Calculated properties

tetragonal potassium lanthanum rhenium nitride (K2LaReN4) (I-4, #82) by DFT-HSE06 => cell volume per atom 21 Å^3/atom
Sc3Cu (Pnma) by r2SCAN+D3(BJ)-ATM => cell volume per atom 21 Å^3/atom